Computed values

formula  system  functional  remark  result
(CH$_{3}$)$_{3}$CN-covered Mo/Si-terminated tetragonal MoSi$_{2}$(110)  1.61 nm² surface supercell  r2SCAN+rVV10//rev-vdW-DF2  not checked against measurements  mean formation energy per adsorbate at 0.6 per nm², referenced to CH$_{4}$(g), NH$_{3}$(g) and H$_{2}$(g) 1.49 eV; mean formation energy per adsorbate at 1.2 per nm², referenced to CH$_{4}$(g), NH$_{3}$(g) and H$_{2}$(g) 1.54 eV; mean formation energy per adsorbate at 1.9 per nm², referenced to CH$_{4}$(g), NH$_{3}$(g) and H$_{2}$(g) 1.59 eV; mean formation energy per adsorbate at 2.5 per nm², referenced to CH$_{4}$(g), NH$_{3}$(g) and H$_{2}$(g) 1.79 eV; mean formation energy per adsorbate at 3.1 per nm², referenced to CH$_{4}$(g), NH$_{3}$(g) and H$_{2}$(g) 2.02 eV
an adlayer of SiF on Si-terminated C54-TiSi2(111)  1.36 nm² cell  RPBE//rev-vdW-DF2  not checked against measurements; the surface itself rearranges; lies above a mixture of thinner and denser layers in rev-vdW-DF2  mean formation energy per adsorbate at 2.9 per nm², referenced to HF(g), SiH$_{4}$(g) and H$_{2}$(g) -0.99 eV; mean formation energy per adsorbate at 10.3 per nm², referenced to HF(g), SiH$_{4}$(g) and H$_{2}$(g) -0.84 eV
an adlayer of Cp on Co/Si-terminated CoSi2(110)  1.21 nm² cell  r2SCAN+rVV10//rev-vdW-DF2  not checked against measurements  average formation energy per adsorbate at a coverage of 0.8 nm⁻², relative to gas-phase CH$_{4}$ and H$_{2}$ 5.46 eV; average formation energy per adsorbate at a coverage of 1.6 nm⁻², relative to gas-phase CH$_{4}$ and H$_{2}$ 5.43 eV; average formation energy per adsorbate at a coverage of 2.5 nm⁻², relative to gas-phase CH$_{4}$ and H$_{2}$ 5.43 eV; average formation energy per adsorbate at a coverage of 3.3 nm⁻², relative to gas-phase CH$_{4}$ and H$_{2}$ 5.70 eV; average formation energy per adsorbate at a coverage of 4.1 nm⁻², relative to gas-phase CH$_{4}$ and H$_{2}$ 6.20 eV
HCOO adlayer on the Ru(10$\bar{1}$5) surface  1.35 nm² surface supercell  rev-vdW-DF2  -  mean formation energy per adsorbate at 8.9 per nm², referenced to H$_{2}$O(g), CH$_{4}$(g) and H$_{2}$(g) 0.95 eV
adlayer of MoCp on Mo(110)  1.75 nm² surface supercell  optB88-vdW//rev-vdW-DF2  not checked against measurements  adlayer formation energy per adsorbate at 0.6/nm², with bulk Mo, gaseous CH$_{4}$ and gaseous H$_{2}$ as reference states 4.89 eV; adlayer formation energy per adsorbate at 1.7/nm², with bulk Mo, gaseous CH$_{4}$ and gaseous H$_{2}$ as reference states 4.32 eV; adlayer formation energy per adsorbate at 2.9/nm², with bulk Mo, gaseous CH$_{4}$ and gaseous H$_{2}$ as reference states 4.50 eV; adlayer formation energy per adsorbate at 3.4/nm², with bulk Mo, gaseous CH$_{4}$ and gaseous H$_{2}$ as reference states 4.54 eV; adlayer formation energy per adsorbate at 4.0/nm², with bulk Mo, gaseous CH$_{4}$ and gaseous H$_{2}$ as reference states 4.61 eV
an adlayer of Al(CH3) on Co(0001)  0.85 nm² cell  r2SCAN+rVV10//rev-vdW-DF2  not checked against measurements; at best metastable in rev-vdW-DF2; a forced packing, past saturation; its magnetic state may differ from rev-vdW-DF2's  adlayer formation energy per adsorbate at 11.8/nm², with bulk Al, gaseous CH$_{4}$ and gaseous H$_{2}$ as reference states 0.16 eV
MeCp/Rh(211) adlayer  1.07 nm² surface supercell  optB88-vdW//rev-vdW-DF2  not checked against measurements  average formation energy per adsorbate at a coverage of 0.9 nm⁻², relative to gas-phase CH$_{4}$ and H$_{2}$ 3.93 eV; average formation energy per adsorbate at a coverage of 1.9 nm⁻², relative to gas-phase CH$_{4}$ and H$_{2}$ 3.99 eV; average formation energy per adsorbate at a coverage of 2.8 nm⁻², relative to gas-phase CH$_{4}$ and H$_{2}$ 4.25 eV
adsorbed layer of H atoms on Al-terminated Al$_{3}$Ta(110)  1.4 nm² surface supercell  RPBE//rev-vdW-DF2  not checked against measurements; at best metastable in rev-vdW-DF2; lies above a mixture of thinner and denser layers in rev-vdW-DF2  E$_{form}$ per adsorbate (mean, 21.5 nm⁻², H$_{2}$(g) reference) 0.11 eV
an adlayer of EtCp on Ni/Si-terminated NiSi(111)  1.16 nm² cell  optB88-vdW//rev-vdW-DF2  not checked against measurements  average formation energy per adsorbate at a coverage of 0.9 nm⁻², relative to gas-phase CH$_{4}$ and H$_{2}$ 5.17 eV; average formation energy per adsorbate at a coverage of 1.7 nm⁻², relative to gas-phase CH$_{4}$ and H$_{2}$ 5.19 eV; average formation energy per adsorbate at a coverage of 2.6 nm⁻², relative to gas-phase CH$_{4}$ and H$_{2}$ 5.18 eV; average formation energy per adsorbate at a coverage of 3.5 nm⁻², relative to gas-phase CH$_{4}$ and H$_{2}$ 5.78 eV; average formation energy per adsorbate at a coverage of 4.3 nm⁻², relative to gas-phase CH$_{4}$ and H$_{2}$ 6.29 eV
CN* on Al/Ni-terminated NiAl(110)  0.94 nm² surface supercell  RPBE//rev-vdW-DF2  not checked against measurements; may be far too high, as forms that rebuild the surface were set aside  mean formation energy per adsorbate at 12.8 per nm², referenced to CH$_{4}$(g), NH$_{3}$(g) and H$_{2}$(g) 3.89 eV
adsorbed layer of CHC on Si-terminated Mo$_{5}$Si$_{3}$(110)  1.01 nm² surface supercell  optB88-vdW//rev-vdW-DF2  not checked against measurements  average formation energy per adsorbate at a coverage of 1.0 nm⁻², relative to gas-phase CH$_{4}$ and H$_{2}$ 2.77 eV; average formation energy per adsorbate at a coverage of 3.0 nm⁻², relative to gas-phase CH$_{4}$ and H$_{2}$ 2.92 eV; average formation energy per adsorbate at a coverage of 4.0 nm⁻², relative to gas-phase CH$_{4}$ and H$_{2}$ 3.07 eV
Ni(111) with an adlayer of I atoms  0.85 nm² surface supercell  r2SCAN+rVV10//rev-vdW-DF2  not checked against measurements  E$_{form}$ per adsorbate (mean, 8.3 nm⁻², I2(g) reference) -1.75 eV
adlayer of atomic H on Ru/Si-terminated CsCl-type RuSi(110)  0.97 nm² surface supercell  RPBE//rev-vdW-DF2  not checked against measurements  E$_{form}$ per adsorbate (mean, 14.4 nm⁻², H$_{2}$(g) reference) -0.03 eV; E$_{form}$ per adsorbate (mean, 16.5 nm⁻², H$_{2}$(g) reference) -0.02 eV
Ir(111) with an adlayer of Al atoms  1.03 nm² surface supercell  r2SCAN+rVV10//rev-vdW-DF2  not checked against measurements  mean formation energy per adsorbate at 1.0 per nm², against Al(s) -1.29 eV; mean formation energy per adsorbate at 3.9 per nm², against Al(s) -1.36 eV; mean formation energy per adsorbate at 5.8 per nm², against Al(s) -1.41 eV; mean formation energy per adsorbate at 7.8 per nm², against Al(s) -1.39 eV; mean formation energy per adsorbate at 9.7 per nm², against Al(s) -1.36 eV; mean formation energy per adsorbate at 11.6 per nm², against Al(s) -1.33 eV